compound & system & theory & remark & result \\
\hline
amorphous InGaZnO$_4$ with a low mass density of 4.75 g cm⁻³ & O atom (bonded to 2 In, 1 Ga and 1 Zn; 3.00 Å from the defect) at an O vacancy holding two H (charge 0; as two H on metals; the missing O was bonded to 2 In, 1 Ga and 1 Zn; nearest metals Zn at 2.0 Å, Ga at 2.4 Å, In at 2.5 Å, In at 2.5 Å and Ga at 3.3 Å) & LAK on r²SCAN geometries & such values missed their lab check; a learned potential made the glass & quadrupole coupling C_Q of ¹⁷O 2.97 MHz \\
amorphous indium gallium zinc oxide with an atomic ratio of In:Ga:Zn = 1:3:2 & O atom (neighbours Ga at 1.83 Å (which has 4 O), Ga at 1.84 Å (5 O), Zn at 1.98 Å (4 O); 3.17 Å from the defect) at an O vacancy holding one H (charge +1; as H on metal; the missing O was bonded to 1 In and 2 Ga; nearest metals Ga at 1.8 Å, In at 2.1 Å, Ga at 2.8 Å, Ga at 3.2 Å and Ga at 3.2 Å) & HSE06 on r²SCAN geometries & such values missed their lab check; a learned potential made the glass; the sign means little, as η is near 1 & quadrupole coupling C_Q of ¹⁷O -4.10 MHz; field-gradient asymmetry η 0.99 \\
Ga$_2$O$_3$ with an amorphous structure & O atom (bonded to 3 Ga at 1.87 to 1.92 Å), non-defective cell, melt-quench realization 4 & LAK on r²SCAN geometries & such values missed their lab check; a learned potential made the glass & quadrupole coupling C_Q of ¹⁷O 4.78 MHz \\
amorphous In-Ga-Zn oxide (In:Ga:Zn = 2:1:1) & O atom (bonded to 1 In, 1 Ga and 1 Zn; 3.36 Å from the defect) at an O vacancy (charge +2; the missing O was bonded to 3 In; nearest metals In at 2.2 Å, In at 2.5 Å, Ga at 2.7 Å, Zn at 2.7 Å and Zn at 2.8 Å) & r2SCAN & such values missed their lab check; a learned potential made the glass; includes a lasting rearrangement of the glass & quadrupole coupling C_Q of ¹⁷O 5.89 MHz; field-gradient asymmetry η 0.32 \\
amorphous In-Ga-Zn oxide (In:Ga:Zn = 3:2:1) & O atom (bonded to 2 In and 2 Ga; 3.17 Å from the defect) at an O vacancy holding two H (charge +2; as one H on metal and a hydroxyl; the missing O was bonded to 2 In and 1 Zn; nearest metals In at 1.9 Å, Zn at 2.3 Å, In at 2.6 Å, Ga at 2.9 Å and Ga at 3.3 Å) & LAK on r²SCAN geometries & such values missed their lab check; a learned potential made the glass; the sign means little, as η is near 1 & quadrupole coupling C_Q of ¹⁷O 2.77 MHz \\
amorphous indium gallium zinc oxide with an atomic ratio of In:Ga:Zn = 4:2:3 & O atom (bonded to 1 In and 2 Zn at 1.87 to 2.03 Å), non-defective cell, melt-quench realization 3 & HSE06 on r²SCAN geometries & such values missed their lab check; a learned potential made the glass; the sign means little, as η is near 1 & quadrupole coupling C_Q of ¹⁷O 5.64 MHz \\